SmRh2Si2 (I4/mmm)
functional: PBE
atomic volume: 17 Å3/atom

Cs5(O2)F5 (Cmmm)
functional: HSE06+D3
highest magnetic moment on any atom: 0.55 μ_B
saturation magnetization: 0.07 T
magnetic energy difference ΔE = E_other − E_FM (lowest-energy other order): 0.0 meV per magnetic atom

ScNi3B (Pm-3m, no. 221)
functional: PBE
heat of formation: -0.4 eV atom⁻¹

FeBr2·2H2O (Cm, no. 8)
functional: r²SCAN+U+rVV10
highest magnetic moment on any atom: 3.41 μ_B
saturation magnetization: 0.00 T
magnetic energy difference ΔE = E_other − E_FM (lowest-energy other order): -33.7 meV per magnetic atom

AcMn7O12 (Im-3, no. 204)
functional: r2SCAN
ρ_calc: 6.33 g/cc
formation energy ΔE_cp relative to the most competing phases: 2 meV/atom
cohesive energy: 5.32 eV atom⁻¹
DOS at E_F: 0.15 per eV per atom

CuV2O6 (P-1)
functional: r2SCAN
calculated minimum direct band gap: 1.72 eV

tetragonal BaNi2As2 (I4/mmm, no. 139)
functional: PBE
ρ_calc: 6.60 g/cc
formation energy ΔE_cp relative to the most competing phases: -14 meV/atom
cohesive energy: 4.14 eV atom⁻¹
DOS at E_F: 0.76 per eV per atom

Na3RuO4 (P2/c, no. 13)
functional: r2SCAN
highest magnetic moment on any atom: 1.45 μ_B
saturation magnetization: 0.00 T
magnetic energy difference ΔE = E_other − E_FM (lowest-energy other order): -64 meV per magnetic atom